Simulation summary

surface-hydroxylated m-ZrO₂(-111) (4.5 OH_br/nm²), surface O atom (bonded to Zr, and to Hf of the adsorbate; accepting an H bond from O; 0.4 Å above the adsorbate-free surface's top heavy atom) beside the adsorbed product of the step O-Hf(NMe2)3* + H2O → O-Hf(NMe2)2(OH)* + HNMe2 (earlier: Hf(NMe2)4 binds at O-H and loses NMe2 as HNMe2), coverage 0.75 × 10¹⁴ cm⁻²; r²SCAN ΔSCF on r²SCAN+rVV10 geometries (remark: its lab check passed, but had no case like this; the product may have lower forms); O 1s BE (vs. E_vac of the adsorbate-free surface, one-point calibration to experiment): 534.59 eV; O 1s binding energy shift relative to the substrate peak: -0.07 eV; ΔBE_initial(O 1s) vs. substrate peak: -0.18 eV; final-state contribution to the O 1s core-level shift relative to the substrate peak: 0.11 eV
bare monoclinic HfO2(-111), surface O atom (bonded to 2 Hf, and to Sn of the adsorbate; 0.1 Å above the adsorbate-free surface's top heavy atom) beside intact adsorbed Sn(NMe2)4, coverage 0.76 per nm²; PBEsol ΔSCF on r²SCAN+rVV10 geometries (remark: its lab check passed, but had no case like this); O 1s BE (vs. E_vac of the adsorbate-free surface, one-point calibration to experiment): 534.89 eV; O 1s binding energy shift relative to the substrate peak: -0.77 eV
hydrogen-terminated silicon (110) with one hydrogen atom on each outermost silicon atom, O atom (in C5H3F6O2; bonded to H and C; donating an H bond to O) of reacted hexafluoroacetylacetone (enol) (turned into C5H3F6O2 (with H from the slab, on Si)), coverage 0.80 × 10¹⁴ cm⁻²; HSE06 ΔSCF on r²SCAN+rVV10 geometries (remark: its lab check passed, but had no case like this; other products may be lower); O 1s BE (vs. E_vac of the adsorbate-free surface, one-point calibration to experiment): 538.39 eV
hydroxylated wurtzite ZnO(10-10) slab with surface densities of 3.0 terminal OH, 3.0 bridging OH and 3.0 H₂O per nm², surface O atom (bonded to Zn, and to Si of the adsorbate; accepting 2 H bonds from O; 0.1 Å above the adsorbate-free surface's top heavy atom) beside the adsorbed product of the step O-H* + SiMe3(NMe2) → O-SiMe3* + HNMe2, coverage 0.75 × 10¹⁴ cm⁻²; HSE06 ΔSCF on r²SCAN+rVV10 geometries (remark: its lab check passed, but had no case like this; the product may have lower forms); O 1s BE (vs. E_vac of the adsorbate-free surface, one-point calibration to experiment): 535.09 eV; O 1s binding energy shift relative to the substrate peak: 0.14 eV
O-covered Ir(111) (0.25 ML, fcc sites, 2×2), surface O atom (bonded to Ir, and to Si of the adsorbate; 0.8 Å above the adsorbate-free surface's top heavy atom) beside intact adsorbed SiCl2, coverage 0.98 × 10¹⁴ cm⁻²; PBEsol ΔSCF on r²SCAN+rVV10 geometries (remark: its lab check passed, but had no case like this; a bond of the surface opens); O 1s core-level binding energy relative to EF (calibrated against one experimental peak): 529.39 eV
adsorbate-free In₂O₃(111) in the bixbyite structure, surface O atom (bonded to 3 In, and to Hf of the adsorbate; 0.4 Å below the adsorbate-free surface's top heavy atom) beside intact adsorbed Hf(NMe2)4, coverage 0.56 × 10¹⁴ cm⁻²; r²SCAN ΔSCF on r²SCAN+rVV10 geometries (remark: its lab check passed, but had no case like this); O 1s BE (vs. E_vac of the adsorbate-free surface, one-point calibration to experiment): 535.12 eV; O 1s binding energy shift relative to the substrate peak: 0.18 eV; ΔBE_initial(O 1s) vs. substrate peak: 0.05 eV; final-state contribution to the O 1s core-level shift relative to the substrate peak: 0.13 eV
bare, unpassivated (10-10) AlN, O atom (bonded to C, and to Al of the surface; O-C 1.21 Å, O-surface Al 1.87 Å; one of 2 alike) of intact adsorbed W(CO)6, coverage 1.08 × 10¹⁴ cm⁻²; PBEsol ΔSCF on r²SCAN+rVV10 geometries (remark: its lab check passed, but had no case like this; at best metastable, as a reacted form is lower; a bond of the surface opens); O 1s BE (vs. E_vac of the adsorbate-free surface, one-point calibration to experiment): 538.05 eV
α-cristobalite SiO2(101) with 4.9 single silanols per nm², O atom (in C2H6GaO3; bonded to O and Ga; accepting an H bond from O) of the adsorbed product of the step O-GaMe2* + O3 → O-GaMe(OOOMe)* (earlier: GaMe3 binds at O-H and loses Me as CH4), coverage 0.61 per nm²; HSE06 ΔSCF on r²SCAN+rVV10 geometries (remark: its lab check passed, but had no case like this; the product may have lower forms); O 1s BE (vs. E_vac of the adsorbate-free surface, one-point calibration to experiment): 537.87 eV; O 1s binding energy shift relative to the substrate peak: -0.08 eV
bare (1-102) surface of α-Al₂O₃, surface O atom (bonded to H and 3 Al; donating an H bond to S; 0.1 Å above the adsorbate-free surface's top heavy atom) beside reacted H2S (split into SH (on Al) and H (on O)), coverage 0.82 × 10¹⁴ cm⁻²; r²SCAN ΔSCF on r²SCAN+rVV10 geometries (remark: its lab check passed, but had no case like this; other products may be lower); O 1s BE (vs. E_vac of the adsorbate-free surface, one-point calibration to experiment): 537.47 eV; O 1s binding energy shift relative to the substrate peak: 1.46 eV; ΔBE_initial(O 1s) vs. substrate peak: 1.19 eV; final-state contribution to the O 1s core-level shift relative to the substrate peak: 0.27 eV
bare, unpassivated (111) Cu₂O, surface O atom (bonded to 3 Cu, and to Al of the adsorbate; 0.4 Å below the adsorbate-free surface's top heavy atom) beside reacted AlMe2(OiPr) (split into C4H10AlO (on Cu and O) and CH3 (on O)), coverage 0.81 × 10¹⁴ cm⁻²; HSE06 ΔSCF on r²SCAN+rVV10 geometries (remark: its lab check passed, but had no case like this; another termination may be more stable; the surface is metastable, as it has a lower form; includes a rearrangement of the slab; other products may be lower); O 1s BE (vs. E_vac of the adsorbate-free surface, one-point calibration to experiment): 535.80 eV; O 1s binding energy shift relative to the substrate peak: 0.13 eV
MgO(111) after surface hydroxylation, with 13.1 OH/nm² in bridging positions, surface O atom (bonded to H and 3 Mg, and to In of the adsorbate; donating 2 H bonds to O; 0.2 Å above the adsorbate-free surface's top heavy atom) beside intact adsorbed InMe3, coverage 1.09 × 10¹⁴ cm⁻²; r²SCAN ΔSCF on r²SCAN+rVV10 geometries (remark: its lab check passed, but had no case like this); O 1s BE (vs. E_vac of the adsorbate-free surface, one-point calibration to experiment): 534.34 eV; O 1s binding energy shift relative to the substrate peak: 2.11 eV; ΔBE_initial(O 1s) vs. substrate peak: 1.92 eV; final-state contribution to the O 1s core-level shift relative to the substrate peak: 0.19 eV
adsorbate-free hexagonal La₂O₃(0001), surface O atom (bonded to H and 3 La; donating an H bond to Br; 0.4 Å above the adsorbate-free surface's top heavy atom) beside reacted HBr (split into Br (on La) and H (on O)), coverage 0.83 × 10¹⁴ cm⁻²; r²SCAN ΔSCF on r²SCAN+rVV10 geometries (remark: its lab check passed, but had no case like this; other products may be lower; a little less sure, as it converged slowly); O 1s BE (vs. E_vac of the adsorbate-free surface, one-point calibration to experiment): 535.65 eV
bare, unpassivated (100) TiN, O atom (in C4H10AlO; bonded to C and Al, and to Ti of the surface) of the adsorbed product of the step AlMe2(OiPr) → AlMe(OiPr)* + Me*, coverage 0.86 × 10¹⁴ cm⁻²; PBEsol ΔSCF on r²SCAN+rVV10 geometries (remark: its lab check passed, but had no case like this; the program warned about the relaxation's electronic state; the product may have lower forms; the hole is probably overscreened in this small cell); O 1s core-level binding energy relative to EF (calibrated against one experimental peak): 532.48 eV
bare Pt(111) slab, O atom (bonded to O, and to Pt of the surface) of intact adsorbed O2, coverage 0.94 × 10¹⁴ cm⁻²; r²SCAN ΔSCF on r²SCAN+rVV10 geometries; O 1s core-level binding energy relative to EF (calibrated against one experimental peak): 530.54 eV
clean Si₀.₅Ge₀.₅(100)-p(2×2) with buckled dimers, O atom (bonded to 2 Si of the surface) of adsorbed atomic O, coverage 0.82 × 10¹⁴ cm⁻²; HSE06 ΔSCF on r²SCAN+rVV10 geometries (remark: one random arrangement of the alloy; a bond of the surface opens); O 1s BE (vs. E_vac of the adsorbate-free surface, one-point calibration to experiment): 536.00 eV
bare, unpassivated (10-10) GaN, O atom (in C5HF6O2; bonded to C, and to Ga of the surface; O-C 1.32 Å, O-surface Ga 1.87 Å) of reacted hexafluoroacetylacetone (enol) (split into C5HF6O2 (on Ga and N) and H (on N)), coverage 1.01 × 10¹⁴ cm⁻²; r²SCAN ΔSCF on r²SCAN+rVV10 geometries (remark: its lab check passed, but had no case like this; other products may be lower); O 1s BE (vs. E_vac of the adsorbate-free surface, one-point calibration to experiment): 536.75 eV
bare, unpassivated (110) GaAs, O atom (bonded to C, and to Ga of the surface) of intact adsorbed hexafluoroacetylacetone (enol), coverage 0.74 × 10¹⁴ cm⁻²; HSE06 ΔSCF on r²SCAN+rVV10 geometries (remark: its lab check passed, but had no case like this); O 1s BE (vs. E_vac of the adsorbate-free surface, one-point calibration to experiment): 536.07 eV
amorphous Ta₂O₅ with 4.7 OH groups/nm², surface O atom (bonded to 2 Ta, and to Ta of the adsorbate; 1.9 Å below the adsorbate-free surface's top heavy atom) beside the adsorbed product of the step O-Ta(NMe2)4* + H2O → O-Ta(NMe2)3(OH)* + HNMe2 (earlier: Ta(NMe2)5 binds at O-H and loses NMe2 as HNMe2), coverage 0.79 × 10¹⁴ cm⁻²; r²SCAN ΔSCF on r²SCAN+rVV10 geometries (remark: its lab check passed, but had no case like this; one small patch, and a learned potential made the glass; the surface is metastable, as it has a lower form; the product may have lower forms); O 1s BE (vs. E_vac of the adsorbate-free surface, one-point calibration to experiment): 535.21 eV; O 1s binding energy shift relative to the substrate peak: -0.02 eV; ΔBE_initial(O 1s) vs. substrate peak: -0.06 eV; final-state contribution to the O 1s core-level shift relative to the substrate peak: 0.04 eV
bare Mo(110) slab, O atom (bonded to C; one of 2 alike) of intact adsorbed dicobalt hexacarbonyl tert-butylacetylene, coverage 0.65 × 10¹⁴ cm⁻²; RPBE ΔSCF on r²SCAN+rVV10 geometries (remark: its lab check passed, but had no case like this; partly dissociated, with a bond stretched by over 18%; a charge-transfer final state, so the main line may lie higher); O 1s core-level binding energy relative to EF (calibrated against one experimental peak): 532.55 eV
amorphous InGaZnO₄ with 6.9 OH groups/nm², O atom (in BClHO; bonded to H and B; donating an H bond to O) of the adsorbed product of the step O-BCl2* + H2O → O-BCl(OH)* + HCl (earlier: BCl3 binds at O-H and loses Cl as HCl), coverage 0.86 × 10¹⁴ cm⁻²; HSE06 ΔSCF on r²SCAN+rVV10 geometries (remark: its lab check passed, but had no case like this; one small patch, and a learned potential made the glass; the surface is metastable, as it has a lower form; the product may have lower forms); O 1s BE (vs. E_vac of the adsorbate-free surface, one-point calibration to experiment): 536.84 eV; O 1s binding energy shift relative to the substrate peak: 2.31 eV
Ru(0001)-p(2×2)-O (θ = 1/4, hcp sites), O atom (bonded to C; one of 3 alike) of intact adsorbed Cr(CO)6, coverage 0.99 × 10¹⁴ cm⁻²; r²SCAN ΔSCF on r²SCAN+rVV10 geometries (remark: its lab check passed, but had no case like this; at best metastable, as a reacted form is lower); O 1s core-level binding energy relative to EF (calibrated against one experimental peak): 532.94 eV
bare rutile SnO2(110), surface O atom (bonded to H and 2 Sn; level with the adsorbate-free surface's top heavy atom) beside reacted acetylacetone (enol) (split into C5H7O2 (on Sn) and H (on O)), coverage 0.78 per nm²; r²SCAN ΔSCF on r²SCAN+rVV10 geometries (remark: its lab check passed, but had no case like this; other products may be lower); O 1s BE (vs. E_vac of the adsorbate-free surface, one-point calibration to experiment): 538.55 eV; O 1s binding energy shift relative to the substrate peak: 1.61 eV; ΔBE_initial(O 1s) vs. substrate peak: 0.65 eV; final-state contribution to the O 1s core-level shift relative to the substrate peak: 0.96 eV
diamond(100)-(2×1), with one H on each dimer atom, O atom (in OH; bonded to H, and to C of the surface) of reacted atomic O (turned into OH (with H from the slab, on C)), coverage 0.99 per nm²; r²SCAN ΔSCF on r²SCAN+rVV10 geometries (remark: other products may be lower); O 1s BE (vs. E_vac of the adsorbate-free surface, one-point calibration to experiment): 536.70 eV
adsorbate-free Y₂O₃(111) in the bixbyite structure, O atom (in C5H7O2; bonded to C, and to Y of the surface) of reacted acetylacetone (enol) (split into C5H7O2 (on Y) and H (on O)), coverage 0.52 × 10¹⁴ cm⁻²; HSE06 ΔSCF on r²SCAN+rVV10 geometries (remark: its lab check passed, but had no case like this; other products may be lower); O 1s BE (vs. E_vac of the adsorbate-free surface, one-point calibration to experiment): 536.57 eV; O 1s binding energy shift relative to the substrate peak: 2.82 eV
hydroxylated anatase TiO₂(001) surface (4.7 terminal OH/nm²), O atom (in C6H15O3Ti; bonded to C and Ti, and to Ti of the surface) of the adsorbed product of the step O-H* + Ti(OEt)4 → O-Ti(OEt)3* + EtOH, coverage 0.78 × 10¹⁴ cm⁻²; HSE06 ΔSCF on r²SCAN+rVV10 geometries (remark: its lab check passed, but had no case like this; the real surface's full reconstruction is left out; the product may have lower forms); O 1s BE (vs. E_vac of the adsorbate-free surface, one-point calibration to experiment): 537.08 eV; O 1s binding energy shift relative to the substrate peak: 1.32 eV